Simulation summary

## InGaB2N4 in I-42m
r²SCAN results
lowest optical phonon at the zone centre (negative if imaginary): 209.9 cm⁻¹
mean lattice thermal conductivity at 300 K: 28.57 W/(m K)
lattice thermal conductivity across the c axis at 300 K: 28.41 W/(m K)
lattice thermal conductivity along the c axis at 300 K: 28.87 W/(m K)
mean lattice thermal conductivity at 300 K with a single isotope of each element: 28.91 W/(m K)